Crystal & Space group & System & Functional & Remark & Result \\
\hline
ordered W$_{0.5}$Mo$_{0.5}$Te$_{2}$ & - & 2D slab & rev-vdW-DF2 & without LO-TO splitting & highest zone-center phonon 278 cm-1 \\
TiCoCuAl & Pmmm, #47 & - & LAK & doubtful: it includes the strain energy of another functional's geometry & formation energy -0.19 eV/atom \\